Calculated properties

amorphous multicomponent oxide with In, Ga and Zn cations in a mole ratio of 5:1:3, hydroxyl's O at interstitial H (charge -1; with two electrons trapped on metals)
functional: r²SCAN ΔSCF
remark: a learned potential made the glass; without the cell's charged background, about 0.2 eV higher per unit of positive charge; most sites may ionize in a larger cell; some sites aren't minima in HSE06; most sites include a lasting rearrangement of the glass; most sites are probably less stable than at charge +1
mean O 1s core-level binding-energy shift over 26 sites (relative to the O mean in the defect-free film): 1.14 eV
O 1s core-level binding energy shift relative to the O average in the defect-free film (minimum over 26 sites): 0.29 eV
O 1s core-level binding energy shift relative to the O average in the defect-free film (maximum over 26 sites): 2.03 eV
site-averaged oxygen 1s core-electron binding energy shift (ΔCEBE) for the 10 sites bonded to 2 indium and 1 zinc atoms, relative to the oxygen mean in the defect-free film: 1.08 eV
ΔE_B(O 1s) relative to the O average in the defect-free film (mean of the 4 sites coordinated to 3 In): 1.04 eV